Calculations on an Au atom occupying a W lattice site in 2H-WS₂ [P6₃/mmc] with DD-RSH-CAM yield a r_min(Au–S), charge state q = -2 of 2.36 angstrom and a magnitude of the Au displacement from its lattice site for defect charge -2 of 0.48 angstrom. Calculations on an Au atom occupying a Mo lattice site in molybdenite (MoS₂) [P6₃/mmc] with DD-RSH-CAM yield a r_min(Au–S), charge state q = 0 of 2.35 angstrom, a magnitude of the Au displacement from its lattice site for defect charge 0 of 0.52 angstrom, a r_min(Au–S), charge state q = -1 of 2.34 angstrom, a magnitude of the Au displacement from its lattice site for defect charge -1 of 0.55 angstrom, a r_min(Au–S), charge state q = -2 of 2.34 angstrom and a magnitude of the Au displacement from its lattice site for defect charge -2 of 0.55 angstrom.